HSE06, of the electrons alone, at long wavelengths predicts that weberite-type La3TaO7 [Cmcm] has an optical anisotropy Δn of 0.017 and an optical index n of 2.044.

PBEsol, with independent particles predicts that MnP-type palladium monogermanide (gap: HSE06, wavelength: 248, period: 100, width: 30, height: 150) has an index of refraction of the film at 248 nm of 2.01 and a k_film(248 nm) of 2.43.

DFT (r2SCAN) predicts that a (101) slab of Cu3AsSe2S2 [C2, #5] has a surface energy per unit area of 0.3 J m-2.

DFT (r2SCAN) predicts that a (111) slab of Ti2Si3 [Fmmm, #69] has a surface energy per unit area of 1.5 J m-2.

DFT (r2SCAN) predicts that MgGa2GeN4 [Pmn21, #31] has a mass per unit volume of 5.26 g cm⁻³, an energy above the lowest-energy combination of other phases of 4 meV per atom and a cohesive energy per atom of 4.49 eV per atom.

AMSET without the carriers' screening of phonons (r2SCAN's bands fitted to HSE06's, with spin-orbit coupling) gives CaCd2O3 [Immm, #71] a hole mobility at 900 K (AMSET) of 1 cm²/(V s), a peak thermoelectric power factor (PF) for holes calculated with AMSET at 900 K of 12.5 μW/(cm K²), an AMSET thermopower at 900 K for 10¹⁹ cm⁻³ hole doping of 636 μV K⁻¹, a peak p-type ZT at 900 K with an assumed lattice thermal conductivity of 0.88, an AMSET hole mobility along the second-best axis at 900 K of 1 cm²/(V s) and a 1/τ_POP (holes, pure crystal, 900 K) of 777.0 per ps.

r2SCAN+rVV10 predicts that ordered BeTe0.5Se0.5 [P-4m2, #115] has a V/N of 20 Å3/atom.

r2SCAN+rVV10 gives cesium zinc phosphate [Pnma, #62] a net spin moment of 0.0 μB per atom.

r2SCAN+U gives PtCrSbO6 [P42nm, #102] a V/N of 11 Å3/atom.

r2SCAN+rVV10 predicts that Ba5In2Sb6 [Pbam] has a mass per unit volume of 5.53 g cm⁻³, an energy above the lowest-energy combination of other phases of -13 meV per atom and a cohesive energy per atom of 3.61 eV per atom. In the lab, Ba5In2Sb6 (Pbam) shows a density of 5.59 g/cm³ (orthorhombic, calculated from lattice parameters).

r2SCAN, for the best-conducting or the mean polarisation gives Y2Al2Ge3 [C2/m, #12] (remark: above a zero of ε1 at 0.93 eV that is too damped to count) an Epl of the lowest plasmon mode (best-conducting or average polarization) of 15.41 eV.

r2SCAN+rVV10 predicts that Rb2Li2GeO4 [P-1, #2] has a V/N of 15 Å3/atom.

hybrid DFT (HSE06) predicts that NaGeBO4 [I-4, #82] has a lattice contribution to the a-axis thermal conductivity at room temperature (HSE06 + BTE) of 10.34 W/m-K, a bb component of the lattice thermal conductivity tensor at room temperature (BTE with HSE06 force constants) of 10.34 W/m-K, a lattice thermal conductivity along the c axis at room temperature (BTE, HSE06) of 7.21 W/m-K, a phonon mean free path at 50% cumulative lattice thermal conductivity at room temperature (BTE, HSE06) of 30.2 nm, an isotropic average of κl at room temperature in the absence of isotopic disorder (HSE06 Boltzmann transport calculation) of 9.36 W/m-K and a relative weight of the four-phonon channel in the scattering of phonons that carry heat, from HSE06-based Boltzmann transport at room temperature of 19.3 %.

anisotropic Eliashberg theory in r2SCAN predicts that Sc5Ni2 [C2/c, #15] has a superconducting transition temperature from anisotropic Eliashberg theory with the r2SCAN functional of 4.3 K.

DFT (r2SCAN) gives a (01-12) slab of SrBi3O6 [R-3, #148] a surface energy per unit area of 0.2 J m-2.

hybrid DFT (HSE06) gives MgZn2S3 [Cmc21, #36] a calculated energy gap of 3.8 eV.